Cd2Pb4Se3S3 (Pmmn), m/n superlattice, m = 2, n = 2 by DFT-r2SCAN => mean electron mass 0.19 electron masses
AlNiMg2 (P6_3/mmc) by BLYP => density of states within about 0.4 eV of the Fermi level 0.360 states/eV per atom
K6OSe2 (P-3m1) by DFT (LDA) => hole mass (harmonic mean over directions) 1.073 m_e, median energy of the optical transitions 5.084 eV
BiYO4 (C2/c) by DFT-HSE06 => mean distance from Y to its 8 nearest neighbours 2.370 Å
Sc2NAs (R-3m) by DFT-PBEsol => energy of formation -1.54 eV per atom
BiMnNi6 (Fm-3m), m/n superlattice, m = 1, n = 1 by DFT (LDA) => net moment 0.54 μB per atom
GaRbAsH (P6_3mc) by DFT-r2SCAN => volume 23.1 Å³ per atom
InCu2Zr3 (P4/mmm) by DFT-r2SCAN => density of states within about 0.4 eV of the Fermi level 0.795 states/eV per atom